DFT results

[GGA-PBEsol] α-cristobalite SiO2(101) surface with 4.9 single silanol groups per nm², band of the bend of OH bonded to Si (the lower in wavenumber of 2 such; one mode per cell) at the reacting site after the step O-SiH2I* + H2O → O-SiH2(OH)* + HI (earlier: SiH2I2 binds at O-H and loses I as HI), 1.6 nm² cell (remark: not checked against measurements; the product may have lower forms): IR intensity per cell with the field normal to the surface = 13 km/mol